First-principles data

GGA-PBEsol predicts that Mg substituting for Zn in CoZnO3 [R-3] (1 in 8) has a net spin magnetization integrated over the cell of 8 μB and a highest spin magnetic moment among all atomic sites of 0.684 μB.